When MgSb2O6 (100)/PbSe (100) is calculated with r2SCAN+rVV10, the work of separation is 0.55 J/m², the shortest distance across is 2.28 Å and the interface dipole is 1.48 eV.
We ran r2SCAN+rVV10 on R-3m RbTbS2(10-14) on Pa-3 ZnSe2(110) and found that its work of separation is 0.62 J/m², its shortest distance across is 2.24 Å and its interface dipole is -0.98 eV.
When the NbP (103)/MgTiO3 (10-14) contact is calculated with r2SCAN+rVV10 with HSE06 band edges (remark: this method failed a lab check: a barrier's change between two metals on one substrate), the electron barrier is 1.02 eV and the hole barrier is 4.24 eV.
We ran r2SCAN+rVV10 on HfS2 (0001)/BaPdS2 (110) and found that its work of separation is 0.39 J/m², its shortest distance across is 3.36 Å and its interface dipole is 1.57 eV.
We ran r2SCAN+rVV10 on Fm-3m TiN(100) on I41/a ZrGeO4(001) and found that its shortest distance across is 1.94 Å and its interface dipole is -0.91 eV.
When Fm-3m LuS(100) on Pm-3m Ba3SnO(100) is calculated with r2SCAN+rVV10, the work of separation is 1.53 J/m², the shortest distance across is 2.09 Å and the contact potential is -0.23 eV.
We ran r2SCAN+rVV10 with HSE06 band edges on Na2PtO2 (010)/RbCaF3 (100) and found that its valence offset (film less substrate) is 4.34 eV and its conduction offset (film less substrate) is -1.18 eV.
We ran r2SCAN+rVV10 on Ti3Al (10-10)/InS (010) (remark: this method failed a lab check: work of separation) and found that its work of separation is 3.11 J/m².